## AsTe (space group F-43m, #216)
DFT-r2SCAN results
DOS near EF (about ±0.2 eV): 0.697 states/eV per atom
mean carrier speed at the Fermi energy: 7.039 10⁵ m/s
total energy with respect to the NaCl-type structure: 364.6 meV/atom

## BiInGa2O6 (space group R3)
MACE-MPA-0+D3(BJ) (machine-learned potential) results
bulk modulus B0: 147 GPa